Simulation summary

Compound; Symmetry; Case; Method; Total energy per atom referenced to zero strain [meV per atom]; Average in-plane normal stress (+ tensile, − compressive) [GPa]
Pd3CoSe2Te2; P3m1; +1.2% biaxial strain in the (0001) plane; PBE; 2.172; 1.531